1. cubic PbTe(110) covered by thortveitite-type In₂Si₂O₇(010): r2SCAN+rVV10 interfacial work of separation 1.26 J/m^2, d_min (film–substrate) 2.26 Å, interface dipole potential -0.256 eV